compound, system, theory, remark, quadrupole coupling C_Q of ⁷¹Ga [MHz]
amorphous indium gallium zinc oxide with an atomic ratio of In:Ga:Zn = 3:2:1, "Ga atom (bonded to 4 O; 2.39 Å from the defect) at interstitial H (charge +1; as a hydroxyl; nearest metals Ga at 2.4 Å, Zn at 2.5 Å, Ga at 2.8 Å, Zn at 2.9 Å and Ga at 3.1 Å)", LAK on r2SCAN geometries, such values missed their lab check; a learned potential made the glass, -15.8